Simulation summary

CO on Ni/Si-terminated NiSi(111) at a CO precoverage of 8.6 per nm², 1.16 nm² cell by rev-vdW-DF2 (remark: the layer rearranges into a higher form than its reference, and a lower one may exist) → net Bader charge on the adsorbate -0.91 e, work function change on adsorption 0.21 eV, highest harmonic wavenumber of the adsorbate 1751 cm-1
hexafluoroacetylacetone (enol) adsorbed on hydroxylated monoclinic HfO2(001), with 7.6 bridging OH per nm², coverage 0.95 per nm², intact by r2SCAN+rVV10 (remark: at best metastable, as a reacted form is lower in r2SCAN+rVV10) → net Bader charge on the adsorbate -0.27 e, vacuum level shift on adsorption 0.14 eV
ClF3 on hydroxylated wz-ZnO(0001) with 5.6 nm⁻² bridging OH, coverage 0.92 per nm², intact by r2SCAN+rVV10 (remark: partly dissociated, with a bond stretched by over 18%; the slab has an unscreened polarization field; at best metastable, as a reacted form is lower in r2SCAN+rVV10; a bond of the surface opens) → net Bader charge on the adsorbate -0.56 e, vacuum level shift on adsorption 1.67 eV
SiHI2 on the Si-terminated IrSi(011) surface (axes b < a < c) with a precoverage of 19.1 Ir per nm², 1.57 nm² cell by rev-vdW-DF2 (remark: the surface itself rearranges; an adsorbed state may be short-lived) → net Bader charge on the adsorbate 0.74 e, work function change on adsorption -0.62 eV, highest harmonic wavenumber of the adsorbate 2091 cm-1
SiCl4 on silicon-terminated tetragonal MoSi2(112) with a pre-existing PF3 coverage of 4.0 per nm², 1.24 nm² cell by rev-vdW-DF2 (remark: the surface itself rearranges; the layer rearranges into a lower form than its reference; an adsorbed state may be short-lived; the layer has a lower arrangement that the search missed; the search may have missed a lower arrangement of the layer) → net Bader charge on the adsorbate 0.02 e, work function change on adsorption 0.04 eV, highest harmonic wavenumber of the adsorbate 592 cm-1
CH3/Si-terminated NbSi2(10-12) with an C precoverage of 9.8 nm⁻², 1.53 nm² cell by rev-vdW-DF2 (remark: the surface itself rearranges; the layer rearranges into a lower form than its reference; the layer has a lower arrangement that the search missed; the search may have missed a lower arrangement of the layer; may include a further rebuilding of the surface; the layer is metastable) → net Bader charge on the adsorbate -0.62 e, work function change on adsorption -0.09 eV, highest harmonic wavenumber of the adsorbate 3025 cm-1
Mo(CO)2 adsorbed on C-precovered Mo(110) with 11.6 C atoms per nm², 1.12 nm² cell by rev-vdW-DF2 (remark: the surface itself rearranges; the layer rearranges into a lower form than its reference; the layer has a lower arrangement that the search missed; the search may have missed a lower arrangement of the layer; may include a further rebuilding of the surface) → net Bader charge on the adsorbate -1.00 e, highest harmonic wavenumber of the adsorbate 1555 cm-1
atomic Cl on CoSi2(111), Si termination, precovered by 9.0 Cl per nm², 1.12 nm² cell by rev-vdW-DF2 (remark: the surface itself rearranges; the layer rearranges into a higher form than its reference, and a lower one may exist; may include a further rebuilding of the surface) → net Bader charge on the adsorbate -0.69 e, work function change on adsorption -0.15 eV, highest harmonic wavenumber of the adsorbate 328 cm-1